DFT results

fcc Rh symmetric tilt Σ5 (210)/[001] GB with H solute, one solute atom per 0.81 nm² by RPBE (remark: the same calculation in r2SCAN missed its lab check) → segregation energy from an interstitial site in bulk Rh (negative if bound) (most stable site) -0.39 eV